Cd4Zn2Se5Te (P3m1), at 0.5 GPa by PET-OMat-S (machine-learned potential) → lowest optical phonon at the zone centre (negative if imaginary) 21.83 cm⁻¹
YZnSn2 (P4/nmm), +1% biaxial strain in the (001) plane, other dimensions held by MACE-MPA-0 (machine-learned potential) → lowest optical phonon at the zone centre (negative if imaginary) 45.11 cm⁻¹
InGa2AlSb4 (P-42m), +2% biaxial strain in the (001) plane, other dimensions held by GGA-PBEsol → lowest optical phonon at the zone centre (negative if imaginary) 46.29 cm⁻¹
NaPN2 (Fd-3m) by GGA-PBEsol → lowest optical phonon at the zone centre (negative if imaginary) -406.9 cm⁻¹
FeNi7 (Fm-3m), keeping the FePd7 lattice by HSE → lowest optical phonon at the zone centre (negative if imaginary) 77.43 cm⁻¹
AgInSn2 (P4/mmm), +4.5% shear strain between [100] and [001] by PET-OMat-S (machine-learned potential) → lowest optical phonon at the zone centre (negative if imaginary) 35.80 cm⁻¹
KInS (Pnma) by GGA-PBEsol → lowest optical phonon at the zone centre (negative if imaginary) -112.8 cm⁻¹
In2Al2NP3 (P3m1) by GGA-PBEsol → lowest optical phonon at the zone centre (negative if imaginary) 56.34 cm⁻¹